Calculated properties

Compound, Space group, Theory, Formation energy [eV/atom]
ZnIn2SiO6, I4/m, LDA, -2.0